Simulation summary

With DFT-r2SCAN, we obtain for P migration by the interstitial mechanism in monoclinic HfO2 (space group P21/c) (path: the lowest for long-range travel within one plane, charge -1) (remark: not checked against measurements) an activation energy for migration of 1.59 eV, a volume of migration, defined as +∂E_m/∂p of 14.6 Å3, a dE_m/dε for in-plane biaxial strain, (001) plane (ε > 0 in tension) of -123 meV/% and a strain derivative of the migration barrier for uniaxial stress along [100] (tensile strain positive) of -152 meV/%.

With DFT-r2SCAN, we obtain for interstitial lanthanum (Laᵢ) diffusion in zircon-type HfSiO₄ (path: the lowest for long-range travel along one line, charge +3) (remark: not checked against measurements) an activation energy for migration of 1.71 eV, a volume of migration, defined as +∂E_m/∂p of 4.4 Å3, a dE_m/dε for in-plane biaxial strain, (001) plane (ε > 0 in tension) of -486 meV/%, a lower limit over orientations of the slope of hopping barrier versus tensile strain, uniaxial loading along [100] of -293 meV/% and a maximum strain derivative of the migration barrier over orientations, uniaxial stress along [100] (tensile strain positive) of -168 meV/%.

With DFT-HSE06, we obtain for interstitial germanium (Geᵢ) diffusion in zinc-blende GaAs (space group F4̄3m, #216) (path: the lowest for long-range travel, charge +2) an activation energy for migration of 1.44 eV.

Calculations on the Ru adatom on Ru₂Al₃(112) (Os₂Al₃-type, Al/Ru-terminated) (ideal cut, lowest-energy termination) with DFT-PBEsol (remark: the same calculation in r2SCAN missed its lab check on pure metals' adatoms; a lower path may exist; this ideal face wouldn't be stable in equilibrium; uses lower magnetic states in which it wasn't relaxed) yield a migration barrier across [1̄10] of 1.97 eV and a Q_⊥ (E_f + E_m) for diffusion perpendicular to [1̄10], stoichiometric crystal at 300 °C of 3.13 eV.

Calculations on Zn migration by the vacancy mechanism in Nb (space group Im-3m) (path: the lowest for long-range travel, on Nb's site, paired with a vacancy of Nb) with RPBE (remark: an unconfirmed saddle) yield an activation energy for migration of 0.59 eV.

With DFT-PBEsol, we obtain for interstitial hafnium (Hfᵢ) diffusion in diamond cubic Si (path: the lowest for long-range travel, charge +1) (remark: a change of spin could lower the barrier) an activation energy for migration of 2.45 eV.

Calculations on the Ir surface vacancy at the fcc Ir (331) surface (in a larger cell of 180 sites, ideal cut) with DFT-r2SCAN (remark: this method missed its lab check on pure metals' adatoms) yield a migration energy along [1̄10] of 1.77 eV and a migration barrier across [1̄10] of 1.99 eV.

Calculations on vacancy-mediated migration of tungsten in hexagonal TaN (space group P6̄m2, #187) (on Ta's site, paired with a vacancy of Ta) with RPBE on r²SCAN geometries (remark: not checked against measurements; activation energies built on it missed their lab check) yield a migration energy along [001] of 3.67 eV, an upper limit on the migration energy for diffusion in all three dimensions of 3.84 eV and a maximum saddle-point energy of the dopant-moving jumps, with the lowest dopant–vacancy pair as zero of 1.82 eV.

Calculations on diffusion of the Al self-interstitial along the coincidence interface of Al3Sc(111) with Ti-terminated TiN(111) (matched at 1:4 surface cells, rotated by 0°, TiN strained by -3.4% and -3.4%) with DFT-r2SCAN (remark: this method missed its lab check; an idealized interface) yield a migration energy along [101̄] of 0.11 eV, a migration energy along [1̄21̄] of 0.11 eV, a lowest-direction migration energy relative to bulk of 0.03 eV and a migration barrier in the easiest direction minus the bulk's, plus the segregation energy of -0.58 eV.

With DFT-PBEsol, we obtain for diffusion of nickel-site platinum via nickel vacancies in MnP-type NiSi (space group Pnma, #62) (path: the lowest for long-range travel along one line) (remark: not checked against measurements) an activation energy for migration of 2.51 eV.

Calculations on interstitial hydrogen (Hᵢ) diffusion in zinc-blende Si₀.₅Ge₀.₅ (an ordered alloy, path: the lowest for long-range travel, charge -1) with DFT-r2SCAN (remark: not checked against measurements) yield an activation energy for migration of 0.86 eV, a volume of migration, defined as +∂E_m/∂p of -0.3 Å3, a dE_m/dε for in-plane biaxial strain, (001) plane (ε > 0 in tension) of 2 meV/%, a lower limit over orientations of the slope of hopping barrier versus tensile strain, uniaxial loading along [110] of -26 meV/% and a maximum strain derivative of the migration barrier over orientations, uniaxial stress along [110] (tensile strain positive) of 28 meV/%.

Calculations on diffusion of oxygen-site carbon via oxygen vacancies in cubic MgO (space group Fm3̄m, #225) (path: the lowest for long-range travel, charge 0) with DFT-PBEsol (remark: a change of spin could lower the barrier; not checked against measurements) yield an activation energy for migration of 3.54 eV and a volume of migration, defined as +∂E_m/∂p of 9.2 Å3.

Calculations on diffusion of the Sc vacancy along the Σ5 (310)[001] symmetric tilt grain boundary in L12 Al3Sc with DFT-r2SCAN (remark: not checked against measurements) yield a migration energy along [001] of 1.52 eV, a migration energy along [13̄0] of 3.51 eV, a lowest-direction migration energy relative to bulk of -2.35 eV and a migration barrier in the easiest direction minus the bulk's, plus the segregation energy of -2.75 eV.

With RPBE, we obtain for diffusion of the Ru self-interstitial in bulk CsCl-type RuAl (remark: not checked against measurements) a diffusion barrier of 0.06 eV.

Calculations on vacancy-mediated migration of silver in cubic Cu (space group Fm3̄m, #225) (on Cu's site, paired with a vacancy of Cu) with optB86b-vdW on r²SCAN geometries (remark: not checked against measurements) yield a 3D migration barrier of 0.72 eV, a maximum saddle-point energy of the dopant-moving jumps, with the lowest dopant–vacancy pair as zero of 0.59 eV and a solute–vacancy binding enthalpy at 0 K (positive when the pair is bound) of 0.13 eV.

With DFT-PBEsol, we obtain for interstitial boron (Bᵢ) diffusion in tetragonal ZrSiO₄ (space group I4₁/amd, #141) (path: the lowest for long-range travel along one line, charge +3) (remark: not checked against measurements) an activation energy for migration of 0.55 eV, a volume of migration, defined as +∂E_m/∂p of 1.7 Å3, a dE_m/dε for in-plane biaxial strain, (001) plane (ε > 0 in tension) of -48 meV/%, a lower limit over orientations of the slope of hopping barrier versus tensile strain, uniaxial loading along [100] of -31 meV/% and a maximum strain derivative of the migration barrier over orientations, uniaxial stress along [100] (tensile strain positive) of -14 meV/%.

With DFT-r2SCAN, we obtain for vacancy-mediated migration of ruthenium in hexagonal NbN (space group P6̄m2, #187) (on N's site, paired with a vacancy of N) (remark: not checked against measurements; a lower path may be missing; activation energies built on it missed their lab check) a migration barrier within the (001) plane of 3.56 eV and a maximum saddle-point energy of the dopant-moving jumps, with the lowest dopant–vacancy pair as zero of 2.20 eV.

Calculations on interstitial ruthenium (Ruᵢ) diffusion in cubic ZrC (space group Fm3̄m, #225) with DFT-r2SCAN (remark: not checked against measurements) yield a 3D migration barrier of 0.86 eV and a dissolution energy of Ru at the rate-limiting saddle point (reference: bulk ruthenium) of 8.33 eV.

With DFT-r2SCAN, we obtain for a single Si vacancy at the mixed Si/Zr-terminated ZrSi(001) surface (CrB type) (ideal cut) (remark: this method missed its lab check on pure metals' adatoms; may depend on the cell's size; uses lower magnetic states in which it wasn't relaxed; this ideal face wouldn't be stable in equilibrium) a migration energy along [100] of 1.17 eV, a diffusion activation energy parallel to [100], including the defect formation energy, for the stoichiometric crystal at 300 °C of 2.88 eV, a migration barrier across [100] of 2.91 eV and a Q_⊥ (E_f + E_m) for diffusion perpendicular to [100], stoichiometric crystal at 300 °C of 4.62 eV.

With DFT-r2SCAN, we obtain for diffusion of gold-site silver via gold vacancies in fcc Au (path: the lowest for long-range travel) an activation energy for migration of 0.54 eV.

With DFT-HSE06, we obtain for interstitial hydrogen (Hᵢ) diffusion in C-type Y₂O₃ (path: the lowest for long-range travel, charge +1) (remark: not checked against measurements) an activation energy for migration of 0.93 eV, a volume of migration, defined as +∂E_m/∂p of 0.6 Å3, a rate of change of the diffusion barrier with equibiaxial tensile strain in the (001) plane, lowest value over orientations of -97 meV/%, a strain derivative of the migration barrier for biaxial strain in the (001) plane (tensile positive), maximum over orientations of 51 meV/%, a lower limit over orientations of the slope of hopping barrier versus tensile strain, uniaxial loading along [110] of -81 meV/% and a maximum strain derivative of the migration barrier over orientations, uniaxial stress along [110] (tensile strain positive) of 28 meV/%.

With DFT-r2SCAN, we obtain for diffusion of the Si vacancy along the (114)[1-10] symmetric tilt grain boundary in C11b MoSi2 (remark: not checked against measurements) a migration energy along [11̄0] of 0.40 eV, a migration energy along [221̄] of 2.47 eV, a lowest-direction migration energy relative to bulk of -0.18 eV and a migration barrier in the easiest direction minus the bulk's, plus the segregation energy of -2.71 eV.

With DFT-r2SCAN, we obtain for the Al adatom on Al-terminated D022 Al3Hf(101) (ideal cut, lowest-energy termination) (remark: this method missed its lab check on pure metals' adatoms) a migration energy along [010] of 0.39 eV, a diffusion activation energy parallel to [010], including the defect formation energy, for the stoichiometric crystal at 300 °C of 1.23 eV, a migration barrier across [010] of 0.51 eV and a Q_⊥ (E_f + E_m) for diffusion perpendicular to [010], stoichiometric crystal at 300 °C of 1.35 eV.

With DFT-r2SCAN, we obtain for diffusion of rhodium-site zirconium via rhodium vacancies in cubic Rh (space group Fm3̄m, #225) (path: the lowest for long-range travel) an activation energy for migration of 1.93 eV.